AlH$_{3}$Cl* → AlH$_{2}$Cl* + H* on Al/Sc-terminated Al$_{3}$Sc(111) by r2SCAN+rVV10//rev-vdW-DF2 (remark: the same calculation in rev-vdW-DF2 missed its lab check; the saddle has no imaginary mode on a rigid slab; the saddle is mainly another motion than the bond's breaking; the top lies below the separated reactants or products) -> activation energy from the adsorbed reactant -0.11 eV
surface reaction HCO* → CO* + H* on the Si-terminated MnP-type RhSi(011) surface (axes b < a < c) by optB88-vdW//rev-vdW-DF2 (remark: the same calculation in rev-vdW-DF2 missed its lab check) -> activation energy from the adsorbed reactant 0.79 eV
CHC* → CH* + C* on Mo(111) by optB88-vdW//rev-vdW-DF2 (remark: the same calculation in rev-vdW-DF2 missed its lab check) -> activation energy from the adsorbed reactant 1.25 eV
Ta(CH$_{3}$CH(CH$_{2}$)CH$_{3}$)(CH$_{3}$)$_{3}$Cl* dissociation to Ta(CH$_{3}$)$_{3}$Cl* and CH$_{3}$CH(CH$_{2}$)CH$_{3}$* on Al-terminated Al$_{3}$Ta(110) by RPBE//rev-vdW-DF2 -> activation energy from the adsorbed reactant 0.40 eV
decomposition of adsorbed BHN(C(CH$_{3}$)(NCH$_{3}$))(CH$_{3}$) to adsorbed BN(C(CH$_{3}$)(NCH$_{3}$))(CH$_{3}$) and adsorbed H over Ru(0001) by r2SCAN+rVV10//rev-vdW-DF2 (remark: the same calculation in rev-vdW-DF2 missed its lab check) -> activation energy from the adsorbed reactant 0.22 eV
CNH* -> NH* + C* at the Si-terminated tetragonal MoSi$_{2}$ (112) surface by rev-vdW-DF2 (remark: this method missed its lab check; the barrier may be too low, as DFT didn't follow the whole path) -> activation energy from the adsorbed reactant 1.03 eV
the reaction Ta(NH)* → Ta* + NH* on N-terminated ε-TaN(10-11) by r2SCAN+rVV10//rev-vdW-DF2 (remark: the same calculation in rev-vdW-DF2 missed its lab check; the saddle has no imaginary mode on a rigid slab; the barrier may be far too high, as the path may not begin at the reactant's lowest pose) -> activation energy from the adsorbed reactant 1.18 eV
the reaction cyclo[CH(SiCl)CHCHCHCH]* → cyclo[CH(Si)CHCHCHCH]* + Cl* on Si-terminated TiSi(210) (axes b < c < a) by rev-vdW-DF2 (remark: this method missed its lab check) -> activation energy from the adsorbed reactant 0.28 eV
decomposition of adsorbed SiI$_{3}$N(C(CH$_{3}$)(NCH$_{3}$))(CH$_{3}$) to adsorbed SiI$_{2}$N(C(CH$_{3}$)(NCH$_{3}$))(CH$_{3}$) and an adsorbed iodine atom on the silicon-terminated (111) surface of CoSi$_{2}$ by rev-vdW-DF2 (remark: this method missed its lab check; a lower, chelated state may have been missed) -> activation energy from the adsorbed reactant 0.21 eV
reaction AlH2(acac)* → AlH(acac)* + H* on Cu(111), acac: acetylacetonate by optB88-vdW//rev-vdW-DF2 (remark: the same calculation in rev-vdW-DF2 missed its lab check; the saddle is mainly another motion than the bond's breaking; further bonds break past the saddle) -> activation energy from the adsorbed reactant 0.23 eV, E$_{a}$,app (from the gas-phase reactant) -1.14 eV
the reaction SiHCH3* → SiCH3* + H* on Si-terminated ZrSi2(021) (axes c < a < b) by rev-vdW-DF2 (remark: this method missed its lab check) -> activation energy from the adsorbed reactant 0.28 eV
the reaction CH3CH2CH3* → CH3CHCH3* + H* on Co/Si-terminated CoSi(100) by rev-vdW-DF2 (remark: this method missed its lab check) -> activation energy from the adsorbed reactant 0.70 eV, E$_{a}$,app (from the gas-phase reactant) 0.22 eV
reaction CCHCHCCHC* → CHCCHCHC* + C* on Rh(111) precovered with 4.0 CO per nm², in-plane cell area 1.01 nm² by r2SCAN+rVV10//rev-vdW-DF2 (remark: the same calculation in rev-vdW-DF2 missed its lab check on clean surfaces' barriers; the slab's lower magnetic state isn't used) -> activation energy from the adsorbed reactant 1.47 eV, E$_{a}$ of the reverse step, with the products adsorbed apart as the reference 1.27 eV, ΔE$_{a}$,app (covered − clean), with gas-phase reference states 0.13 eV
the reaction SiCl3* → SiCl2* + Cl* on W(110) by rev-vdW-DF2 (remark: this method missed its lab check) -> activation energy from the adsorbed reactant 0.07 eV
Al(CH$_{3}$)Br* → AlBr* + CH$_{3}$* reaction on aluminum-terminated γ-TiAl(110) by rev-vdW-DF2 (remark: this method missed its lab check) -> activation energy from the adsorbed reactant 0.41 eV
the reaction CHC* → CH* + C* on Mo/N-terminated β-Mo2N(001) by RPBE//rev-vdW-DF2 (remark: the saddle has no imaginary mode on a rigid slab; a much lower path may exist) -> activation energy from the adsorbed reactant 1.68 eV
TiBr_ads → Ti_ads + Br_ads step on Si-terminated TiSi$_{2}$(111) with the C54 structure by optB88-vdW//rev-vdW-DF2 (remark: the same calculation in rev-vdW-DF2 missed its lab check; the top lies below the separated reactants or products) -> activation energy from the adsorbed reactant 0.99 eV
surface reaction C$_{2}$H$_{5}$_ads → CH$_{3}$CH_ads + H_ads on single-crystal Ir(211) by rev-vdW-DF2 (remark: this method missed its lab check) -> activation energy from the adsorbed reactant 0.11 eV
reaction CoO(Cp)* → Co(Cp)* + O* on Co(0001) by RPBE//rev-vdW-DF2 (remark: the barrier may be too low, as DFT didn't follow the whole path; the barrier may be far too high, as the path may not begin at the reactant's lowest pose) -> activation energy from the adsorbed reactant 1.47 eV
surface reaction SiCl$_{3}$N(CH$_{3}$)$_{2}$* → SiCl$_{2}$N(CH$_{3}$)$_{2}$* + Cl* on the Si-terminated PtSi(011) surface (axes b < a < c) by r2SCAN+rVV10//rev-vdW-DF2 (remark: the same calculation in rev-vdW-DF2 missed its lab check) -> activation energy from the adsorbed reactant 0.58 eV, E$_{a}$,app (from the gas-phase reactant) -0.55 eV
reaction Al(CH3CH(CH2)CH3)2(acac)* → Al(CH3CH(CH2)CH3)2* + acac* on Al-terminated θ-CuAl2(001), acac: acetylacetonate by RPBE//rev-vdW-DF2 (remark: DFT didn't follow the whole path) -> activation energy from the adsorbed reactant 1.30 eV, E$_{a}$,app (from the gas-phase reactant) 1.39 eV
the reaction Ta(cyclo[CCHCHCHCH])* → Ta* + cyclo[CCHCHCHCH]* on Si-terminated TaSi2(10-12) by rev-vdW-DF2 (remark: this method missed its lab check) -> activation energy from the adsorbed reactant 3.09 eV
the reaction AlH(CH3)2Cl* → AlH(CH3)Cl* + CH3* on Al-terminated RuAl(100) by RPBE//rev-vdW-DF2 (remark: a lower path, on which other bonds change too, may exist) -> activation energy from the adsorbed reactant 1.14 eV
the reaction Rh(CH3CH(CH2)CH3)* → Rh* + CH3CH(CH2)CH3* on Al/Rh-terminated RhAl(110) by r2SCAN+rVV10//rev-vdW-DF2 (remark: the same calculation in rev-vdW-DF2 missed its lab check) -> activation energy from the adsorbed reactant 0.91 eV